First-principles data

- SrNi₂Si₂N (I4/mmm, tetragonal), La incorporated on the Sr sublattice, 1/5 substitution: DFT (PBEsol) density of states within about 0.4 eV of the Fermi level 0.365 states/eV per atom
- HfTi3Mo4C8 (P-1), Si substituting for C (site 2 of 3), 1 in 24: HSE06 hybrid DFT (remark: doubtful: the cell isn't fully relaxed) density of states within about 0.4 eV of the Fermi level 0.196 states/eV per atom